First-principles data

Q: What does PBE+D3(BJ) give for MoWS3Se in P3m1 (1 + 1 superlattice)?
A: The density ρ is 7.030 g cm⁻³, the mean nearest-neighbor separation is 2.426 Å, the lattice constant a is 3.182 Å, the c-axis lattice parameter is 12.25 Å, the mean W–neighbor distance (6 nearest neighbors) is 2.466 Å and the mean Mo–neighbor distance (6 nearest neighbors) is 2.406 Å.